## NdRh2Si2 (I4/mmm), (101) surface, ending in Si over Rh
r2SCAN results
surface energy: 1.90 J/m2

## DyMoO4Cl (C2/m, no. 12), (001)-oriented surface, Cl termination above Dy, 2 O, O and Mo
r2SCAN results
surface energy: 0.48 J/m2

## intermetallic TiW (Pmmn, no. 59), (001)-oriented surface, 2 Ti termination above TiW
r2SCAN results
surface energy: 2.35 J/m2

## CaMg2Pt (Pnma), (010) surface, ending in Mg over CaPt
r2SCAN results
surface energy: 0.86 J/m2